Calculated properties

- calcium orthosilicate (space group No. 14), at 600 kelvin: r2SCAN lattice thermal conductivity (kL) 2.3 W m⁻¹ K⁻¹, kL (no isotope scattering) 2.3 W m⁻¹ K⁻¹, κph with boundary scattering for 100 nm grains 2.0 W m⁻¹ K⁻¹, lattice thermal diffusivity 0.82 mm²/s, constant-volume volumetric heat capacity ρc_v 2.77 MJ/(m³ K), mode-heat-capacity-weighted average anharmonic linewidth as a percentage of frequency 4.3